According to PBEsol, Zn4HfSiO8 (space group I-4) has an average electron effective mass of 0.33 mₑ.

At the PET-MAD-S 1.6+D3(BJ) (machine-learned potential) level, Al4PAs3 (space group Pmm2) (+2.25% biaxial strain in (001), no Poisson relaxation) shows a ΔE vs. the undeformed cell of 10.88 meV per atom and an average in-plane normal stress (+ tensile, − compressive) of 3.372 GPa.

According to PBEsol, Sc2AlN3 (space group C2/m) has a cell length a of 15.95 Å, a b of 3.074 Å, a lattice parameter c of 5.355 Å, a mass per unit volume of 4.255 g cm⁻³, a mean NN distance of 2.128 Å and a conventional-cell β of 109.2 deg.

At the rigid-ion Morse (force field) level, Si2GeO6 (space group C222) (under biaxial strain of +1.5% in the (100) plane) shows an average volume per atom of 15.1 Å3/atom.

According to PBEsol, TaNiSi2 (space group Pmm2) has a mass per unit volume of 9.002 g cm⁻³, a mean NN distance of 2.408 Å, a cell length a of 3.496 Å, a b of 13.32 Å, a lattice parameter c of 4.686 Å and a d_avg (Ta site to first-shell neighbours) of 2.797 Å.

At the PBEsol level, IrPdNi2Si4 (space group Pm) shows an average volume per atom of 13.2 Å3/atom.

Measurements on Ca3SiO5 (R3m) find a formation enthalpy of -700.6 kcal/mol (hatrurite). At the PBE+D3(BJ) level, rhombohedral Ca3SiO5 (space group R3m) (remark: doubtful: it includes the strain energy of another functional's geometry) shows a formation energy of -3.05 eV per atom.

At the r²SCAN level, HfSnSi2O8 (space group P3) shows an average electron effective mass of 1.00 mₑ.

At the PW91 level, a two-dimensional structure of MoW3S2Se6 (+2% equibiaxial in-plane strain) (remark: doubtful) shows an IP of 5.57 eV.

At the PET-OMat-S+D3(BJ) (machine-learned potential) level, In8Se5S3 (space group P3m1) shows a lowest Γ-point phonon frequency excluding acoustic modes (imaginary reported as negative) of -30.83 cm⁻¹.

According to PBEsol, WCo2Ni2Si7 (space group R3m) (+1% biaxial strain in the (0001) plane) has a cell length a of 3.811 Å, a lattice parameter c of 37.94 Å, a mass per unit volume of 6.426 g cm⁻³, a mean NN distance of 2.317 Å, a shortest bond length from W to its first coordination sphere of 2.344 Å and a distance from W to its farthest first-shell neighbor of 2.734 Å.

At the PBE+D3(BJ) level, W2SSe3 (space group P3m1) shows a hole eff. mass (directional harmonic avg.) of 0.778 mₑ.